Calculated properties

compound, system, method, remark, ΔE_bulk of the parent phase relative to the m-phase (P21/c) [meV per cation]
"freestanding ZrO2 membrane with (010) faces and 2 cation layers, derived from the polar oIII polymorph (Pca2_1)", "P ∥ c, 2 × (O → 2 F) per face, 27 Å² cell", PBEsol on r2SCAN+rVV10 geometries, not checked against measurements, 52.3